{"formula": "IrPt3(110) surface", "sg": "P4/mmm", "case": "7.9 Å thick layer", "xc": "PBE", "E_vac − E_F [eV]": 5.58}
{"formula": "NiAs-type CrSe(10-10) surface", "case": "9.8 Å thick layer", "xc": "PBE", "remark": "not the ground state", "E_vac − E_F [eV]": 4.59}
{"formula": "ordered TiSi1.5Ge0.5(100) surface", "sg": "C2", "case": "6.4 Å thick layer", "xc": "optB88-vdW", "E_vac − E_F [eV]": 4.53}
{"formula": "TaNbSe3", "sg": "P21/m", "case": "(010) surface, 3.4 Å film", "xc": "PBE", "E_vac − E_F [eV]": 4.61}
{"formula": "NbAl5(10-10) surface", "sg": "P6322", "case": "8.7 Å thick layer", "xc": "r2SCAN", "E_vac − E_F [eV]": 3.91}
{"formula": "ZnSnBi2", "sg": "R3m", "case": "(11-20) surface, 6.9 Å film", "xc": "PBEsol", "E_vac − E_F [eV]": 4.50}
{"formula": "IrCoNiSi6(100) surface", "sg": "Imm2", "case": "3.8 Å thick layer", "xc": "PBE", "E_vac − E_F [eV]": 4.57}
{"formula": "Co3Ag(100) surface", "sg": "Pmmn", "case": "8.2 Å thick layer", "xc": "PBE", "E_vac − E_F [eV]": 4.83}
{"formula": "HfSnS2Se2", "sg": "Pm", "case": "sheet, number of layers: 2", "xc": "r2SCAN+rVV10", "remark": "doubtful", "E_vac − E_F [eV]": 6.09}
{"formula": "CdH2", "sg": "Fm-3m", "case": "(111) surface, 8.8 Å film", "xc": "PBEsol", "E_vac − E_F [eV]": 4.65}
{"formula": "B20 CrSi(001) surface", "case": "4.5 Å thick layer", "expt.": "CrSi (P213): work function = 3.47 eV (298 K)", "xc": "WC", "remark": "doubtful", "E_vac − E_F [eV]": 4.64}
{"formula": "HfPdSi", "case": "(001) film, about 11 Å thick, with Pb for the outermost Si", "xc": "LDA", "E_vac − E_F [eV]": 4.03}